DFT results

Task: estimate the DFT-r2SCAN result for an As atom occupying a N lattice site paired with a H interstitial defect (As_N–H_i) in wurtzite GaN (P63mc, No. 186) (charge state -1).
Answer: Bader charge on a single Ga atom at 4.4 Å from the defect centre 1.61 e

Task: estimate the scalar-relativistic Hartree-Fock result for a pair of neutral Nb and Os atoms in vacuum (lowest-lying state found, measured from the free-atom dissociation limit) (remark: not checked against measurements; lacks spin-orbit coupling, which matters here).
Answer: pair interaction energy at an interatomic distance of 1.8 Å 3.778 eV and pair interaction energy at an interatomic distance of 2 Å 1.238 eV

Task: estimate the HSE06 on r2SCAN geometries result for an O atom (bonded to 1 In, 1 Ga and 2 Zn; to 1 In, 1 Ga and 1 Zn without the defect; 3.69 Å from the defect) at an O vacancy holding one H (charge +1; as H on metal; the missing O was bonded to 1 In, 1 Ga and 2 Zn; nearest metals Zn at 1.7 Å, Zn at 1.8 Å, Ga at 2.1 Å, In at 3.0 Å and Zn at 3.2 Å) in a-InGaZnO4 obtained at a quenching rate of 3 K ps⁻¹ (remark: such values missed their lab check; a learned potential made the glass; includes a lasting rearrangement of the glass).
Answer: C_Q (e²qQ/h) of ¹⁷O 2.01 MHz

Q: What does r2SCAN+rVV10 give for an inhibitor layer of butylamine (bound by BuNH2 + OH* → C4H10N* + H2O) on amorphous SiO2 with 4.1×10¹⁴ OH/cm² (1.45 nm² slab cell, inhibitor loading 0.7 molecules/nm²) (remark: one patch of a glass that a learned potential made; the slab has a lower form; this layer may not form)?
A: The mean N–Si bond distance between adsorbate and surface is 1.68 Å, the mean Bader (QTAIM) charge of a molecule's largest adsorbed fragment is -0.77 e and the change in the cell's dipole moment from the uninhibited surface (positive if its positive end points outward) is 0.06 e Å.

Task: estimate the r2SCAN+rVV10 result for initially clean Al(111) after adsorption of 14.5 F atoms per nm² (simulation cell with a 0.83 nm² cross-section parallel to the surface) (remark: a rebuilt layer, which a real surface needn't reach; this method missed its lab check on level shifts).
Answer: electron work function 5.43 eV and work-function difference, modified minus unmodified surface 1.24 eV

Task: estimate the DFT-r2SCAN result for slip by 1/6[11-2] on (111) in cubic Ge (Fd-3m, No. 227) (glide-set plane, p-type with a carrier density of 10×10²⁰ cm^-3) (remark: not checked against measurements).
Answer: γus (normal relaxation only) 1418 mJ/m², normalized displacement at the GSFE curve maximum, with atoms relaxed only normal to the fault plane 0.5, τ_max (relaxed only along the normal) 18.85 GPa and GSFE at full slip (normal relaxation only) 71.3 mJ/m²

Task: estimate the ωB97M-V//PBE0-D3(BJ) result for the gas-phase reaction GaMe → Ga + Me (remark: not checked against measurements).
Answer: ΔH_diss(298 K) of the bond 262.1 kJ mol⁻¹, Gibbs free energy of reaction at 298 K and 1 bar 229 kJ mol⁻¹, Gibbs free energy of reaction at 500 K and 1 bar 205 kJ mol⁻¹ and Gibbs free energy of reaction at 700 K and 1 bar 182 kJ mol⁻¹

Task: estimate the r2SCAN on HSE06 geometries result for a C interstitial defect (C_i) in diamond cubic Si (Fd-3m, No. 227) (charge -1, spin 1/2, about Cs symmetry, nucleus: Si with 4 Si at 2.37 to 2.44 Å, 3.36 Å from the atom with the most spin) (remark: the isotropic part lacks core polarization).
Answer: Fermi-contact hyperfine coupling a for silicon-29 -61.4 MHz and axial component b of the ²⁹Si hyperfine tensor (A∥ = a + 2b) 2.89 MHz

Task: estimate the RPBE ΔSCF on r2SCAN+rVV10 geometries result for a surface Ru atom (bonded to 6 Al and 4 Ru, and to Si and Cl of the adsorbate; 0.2 Å above the adsorbate-free surface's top heavy atom) beside reacted SiMe3Cl (split into C2H6Si (on Ru), CH3 (on Ru) and Cl (on Al and Ru)) on clean (110) surface of RuAl (adsorbed at an areal density of 1.00/nm²) (remark: its lab check passed, but had no case like this; its calibration, in a metal, may not carry over; other products may be lower).
Answer: EB(Ru 3d5/2) (EF = 0, calibrated to one experimental line) 278.98 eV

Q: What does a mean-field microkinetic model on rev-vdW-DF2 (worse than guessing on published processes) give for thermal ALD of RhAl on Al/Rh-terminated RhAl(110) from RhH(PF3)4, then Al(C2H5)3 (doses: 10 Pa for 2 s then 100 Pa for 10 s, with 5 s purges) (remark: this model missed its lab check; growth from the precursor alone may be false; saturation is unsure, as dense layers rebuild the surface; no growth of RhAl, with solid C favoured; that may be false, as this functional puts deposition too far uphill; the co-reactant alone keeps depositing its own metal; not yet steady)?
A: The net Al atom uptake per ALD cycle at 400 °C is 0.096 atoms/nm² and the net Rh atom uptake per ALD cycle at 400 °C is 0.00 atoms/nm².

Task: estimate the RPBE//rev-vdW-DF2 result for the step from cyclo[CCCHCHCHCH]* and O* (initial state) to cyclo[CCCCHCHCH]* and OH* (final state) on the Ir(211) facet (remark: the barrier may be too low, as DFT didn't follow the whole path).
Answer: Ea relative to separately adsorbed reactants 1.78 eV

Task: estimate the PBE0-D3(BJ)//ωB97X-D3(BJ) result for gaseous Ph (name: phenyl radical) (remark: this method's mean absolute error is over its lab check's limit).
Answer: adiabatic electron affinity EA_ad 0.92 eV

Q: What does DFT-r2SCAN give for an O atom (bonded to 3 In and 1 Zn; 2.99 Å from the defect) at an O vacancy (charge 0; the missing O was bonded to 2 In and 1 Ga; nearest metals In at 1.7 Å, In at 1.8 Å, Ga at 2.4 Å, In at 3.0 Å and Ga at 3.4 Å) in amorphous In-Ga-Zn oxide (In:Ga:Zn = 3:2:1) (remark: such values missed their lab check; a learned potential made the glass)?
A: The C_Q (e²qQ/h) of ¹⁷O is 2.37 MHz and the asymmetry parameter of the nuclear quadrupole interaction is 0.41.

Task: estimate the DFT-r2SCAN result for V_O with 2 added H near the a-Al2O3/a-InGaZn4O7 interface (within non-crystalline Al2O3, 0.7 Å from interface no. 1) (remark: one site in one model; the passivant doesn't stay bonded at the defect; this method missed its lab check).
Answer: O–H interatomic distance, q = +4 0.979 Å, harmonic O-H stretching-mode wavenumber (q = +4) 3504 cm^-1, anharmonic O-H stretch wavenumber, charge state +4 3282 cm^-1, harmonic O-D stretch wavenumber at charge state +4 2551 cm^-1 and anharmonic O-D LVM wavenumber, q = +4 2433 cm^-1

Q: What does RPBE on rescaled rev-vdW-DF2 geometries give for the Si/Ti-terminated (131) surface of C54-structured TiSi2 containing one C-on-Si point defect at a depth of 4.6 Å (shortest axis a, longest axis c, carbon relaxes out of the lattice site) (remark: the same calculation in rev-vdW-DF2 missed its lab check on pure metals)?
A: The formation energy of substitutional C at the Si site with respect to CH4(g) − 2 H2(g) and Si(s) is 4.40 eV.

Q: What does harmonic transition-state theory on RPBE//rev-vdW-DF2 give for the reaction NH* → H* + N* on Mo/N-terminated β-Mo2N(001)?
A: The base-10 logarithm of the forward reaction rate constant in s⁻¹ at 200 °C is 2.6, the base-10 logarithm of the forward reaction rate constant in s⁻¹ at 300 °C is 4.5, the base-10 logarithm of the forward reaction rate constant in s⁻¹ at 400 °C is 5.8 and the log10 of the reverse rate coefficient in s⁻¹ per surface site at 300 °C, for unit coverages of the reacting species is 2.9.

Q: What does DFT-HSE06 give for Be on Hf's site in monoclinic HfO2 (P21/c) (net spin 0 μB at charge 0 and 1 μB at charge -1, in a metastable form at charge -1) (remark: it has rearranged away from the named sites; the same atoms are lower as another defect; one charge is never the lowest (negative U); the carrier changes its orbital on the way; one vibration describes it poorly; from an extrapolated curve; such barriers missed their lab check, and real ones can be far lower)?
A: The ΔEb for electron capture, q = 0 (classical, from potential energy curves along the configuration coordinate) is 0.02 eV and the Marcus barrier for electron capture in charge state 0 is 0.01 eV.

Task: estimate the CCSD(T)//ωB97X-D3(BJ) result for the reaction P(SH)2(g) + e⁻ → P(SH)⁺(g) + SH⁻(g) + e⁻ (remark: not checked against measurements).
Answer: thermodynamic energy threshold E_thr at 0 K 8.71 eV

Q: What does RPBE//r2SCAN+rVV10 give for the reaction Y(py)* + 3 F* → Y vacancy + YF3(py)(g) (py = pyridine) at a top Y atom (originally bonded to 8 F) on YF3(010) (1.66 nm² cell) (remark: not checked against measurements)?
A: The ΔE_des of the etch product is 2.52 eV.

Task: estimate the transition-state theory on rev-vdW-DF2//r2SCAN+rVV10 (no better than guessing on published processes) result for the initial uptake of (cyclopentadienyl)tris(dimethylamido)hafnium after the inhibitor trimethylamine (100 Pa; a full layer wherever it stays) on bare Ru(0001) surface relative to amorphous HfO2 with 6.7 OH nm⁻² (partial pressure of the precursor: 10 Pa) (remark: this method missed its lab check on sticking probabilities; first steps on ideal surfaces, not a film's selectivity; one patch of a glass that a learned potential made; this approach missed its lab check on selectivity; uptake on Ru(0001) may be too high).
Answer: log10 of the uptake selectivity for Ru(0001) over HfO2 (ratio of rates) at 150 °C -19.2, log10 of the uptake selectivity for Ru(0001) over HfO2 (ratio of rates) at 250 °C -17.6 and log10 of the uptake selectivity for Ru(0001) over HfO2 (ratio of rates) at 350 °C -16.2

Task: estimate the ωB97M-V//r2SCAN+rVV10 result for the reaction Zn* + F* + SiH4(g) → ZnH* + SiH3F(g) at a top Zn atom (originally bonded to 5 F) on (110) ZnF2 (simulation cell with a 1.65 nm² cross-section parallel to the surface) (remark: not checked against measurements; a state may be metastable).
Answer: ΔE_rxn for the ligand-uptake step 0.23 eV

Q: What does r2SCAN+rVV10 give for the reaction Al-N + NH3 → Al-NH2 + H-N of one molecule with one Al-N bond in AlN with an amorphous structure (single representative site, r(Al–N) = 1.9 Å, 4 N on the attacked Al, 4 Al on the leaving N, angles to the bond 112°/116°/121°) (remark: barely checked against measurements; a learned potential made the glass; other bonds change too; probably about 0.2 eV too low, to judge by coupled cluster on molecules; the search is unsure in glasses with a metal; the attacked bond doesn't fully break)?
A: The transition-state energy relative to the gas-phase molecule and pristine glass is 4.16 eV.

Q: What does r2SCAN+rVV10 give for the non-polar Pbcn phase of Hf0.5Zr0.5O2 with 3.12% of the cations replaced by Ga and 3.12% by Ta (fully relaxed, single Hf15Zr15GaTaO64 SQS)?
A: The effective coordination of Ga atoms is 5.8, the average bond length of Ga is 2.007 Å, the effective coordination of Hf atoms is 5.8, the average bond length of Hf is 2.079 Å, the effective coordination of Zr atoms is 5.8 and the average bond length of Zr is 2.095 Å.

Task: estimate the DFT-r2SCAN result for cubic Ca3Ir4Ge4 (I-43m, No. 217) (relaxed using the r2SCAN functional).
Answer: G/A (ballistic) across (001) 0.244 ×10¹⁵ S/m², G/A (ballistic) across (110) 0.245 ×10¹⁵ S/m² and G/A (ballistic) across (111) 0.248 ×10¹⁵ S/m²